{"formula": "bare α-Al2O3(0001)", "case": "surface Al atom (bonded to 3 O, and to O of the adsorbate; 0.3 Å above the adsorbate-free surface's top heavy atom) beside intact adsorbed EtCOOH, coverage 0.73 per nm²", "xc": "r²SCAN+rVV10", "remark": "at best metastable, as a reacted form is lower", "shortest bond length Al-O [Å]": 1.71, "longest bond length Al-O [Å]": 1.72, "bond length Al-O (to the adsorbate) [Å]": 1.87}